DD-PBE0 on HSE06 geometries run on wurtzite GaN, calcium–calcium defect pair (Ca_Ga–Ca_Ga), charge -1, spin 1/2, about Cs symmetry, nucleus: Ga with 4 N at 1.94 to 1.96 Å, 3.36 Å from the atom with the most spin (remark: the isotropic part lacks core polarization) finished: Fermi contact term for ⁶⁹Ga = -9.70 MHz, anisotropic part (A∥ − a_iso)/2 of the ⁶⁹Ga hyperfine interaction = 0.46 MHz
DD-PBE0 on HSE06 geometries run on monoclinic Ga2O3, bismuth dopant on a gallium site (Bi_Ga), charge +1, spin 1/2, on the Ga site with 6 O at a mean 2.00 Å, about Cs symmetry, nucleus: Ga with 6 O at 1.93 to 2.09 Å, 5.52 Å from the atom with the most spin, mean of 2 alike (remark: the isotropic part lacks core polarization) finished: Fermi contact term for ⁶⁹Ga = 13.0 MHz, anisotropic part (A∥ − a_iso)/2 of the ⁶⁹Ga hyperfine interaction = 0.17 MHz